Simulation summary

r2SCAN meta-GGA run on TaSi7C8 (R3m) finished: D(E) averaged from about 0.4 eV below to about 0.4 eV above EF = 0.144 states/eV per atom
MACE-MPA-0 (machine-learned potential) run on BiAlO3 (R3m) finished: mean atomic volume = 11.7 A^3/atom
DFT (PBE) run on trigonal SnGe2S3 (P3m1, no. 156) (remark: without LO-TO splitting) finished: highest Γ-point phonon frequency = 256 cm⁻¹
RPBE run on orthorhombic RuRhCo2 (Cmmm, no. 65) finished: magnetic moment = 0.53 Bohr magnetons per atom
DFT (PBEsol) run on rhombohedral In6AlP5As2 (R3m, no. 160) finished: CBM effective mass = 0.04 m_e
HSE06@PBE run on trigonal silicon carbide (P3m1, no. 156), +1.12% shear deformation between [0001] and [1-100] finished: computed minimum vertical band gap = 3.879 eV; vs observed: unstrained SiC (3C, F-43m): smallest direct gap = 6.0 eV (298 K)
vdW-DF-cx run on rhombohedral IrAl3 (R-3m, no. 166), -1.6% axial strain in the [1-100] direction finished: D(E) averaged from about 0.2 eV below to about 0.2 eV above EF = 0.394 states/eV per atom, strain energy = 2.273 meV atom⁻¹, stress along the uniaxial loading direction (positive for tension) = -3.075 GPa
PET-OMat-S (machine-learned potential) run on trigonal Sr2ZrSnS6 (P-3m1, no. 164), under 4.5 GPa pressure finished: mean atomic volume = 23.0 A^3/atom